Simulation summary

Q: What does DFT-PBE give for Ti$_2$Fe$_4$InAs (R$\bar{3}$m)?
A: The enthalpy of formation is -0.2 eV per atom.

Q: What does DFT-PBEsol give for Co$_3$PdGe$_4$ (Pm)?
A: The enthalpy of formation is -0.3 eV per atom.

Q: What does DFT-PBE give for InGa$_2$Al$_2$As$_5$ (Cm)?
A: The enthalpy of formation is -0.4 eV per atom.

Q: What does DFT (LDA) give for Zr$_4$C$_3$N (Pm$\bar{3}$m)?
A: The enthalpy of formation is -1.3 eV per atom.

Task: estimate the DFT-PBEsol result for TiCrSb$_2$ (P$\bar{3}$m1).
Answer: enthalpy of formation -0.2 eV per atom

Task: estimate the AM05 result for Pt2AuAg (P2/m) (remark: doubtful: it includes the strain energy of another functional's geometry).
Answer: enthalpy of formation 0.0 eV per atom

Q: What does rev-vdW-DF2 give for YSc2AlN4 (P1) (P1 order with 50% unlike pairs) (remark: doubtful: it includes the strain energy of another functional's geometry)?
A: The enthalpy of formation is -1.8 eV per atom.

Task: estimate the PBE+D3 result for lead metastannate (Cmcm) (remark: doubtful: it includes the strain energy of another functional's geometry).
Answer: enthalpy of formation -1.5 eV per atom